Calculations on Nb4Te3 [R-3m] (on the lattice of Bi4Te3) with DFT-LDA (remark: doubtful) yield a density of states within about 0.2 eV of the Fermi energy of 0.786 states/eV per atom.